First-principles data

PBEsol gives CoPd2Ni (space group Pmm2) a lattice constant a of 2.637 Å, a lattice constant b of 3.605 Å and a lattice constant c of 5.335 Å.
PBE predicts that LaB4C2 (space group No. 38) has a lattice constant a of 3.965 Å, a lattice constant b of 6.001 Å and a lattice constant c of 5.679 Å.
r²SCAN gives PtRu3 (space group No. 25) a density of states within about 0.4 eV of the Fermi level of 1.060 states/eV per atom.
PBE gives the (110) surface of Li (space group Im-3m) (9.7 Å film) a surface energy of 0.49 J/m².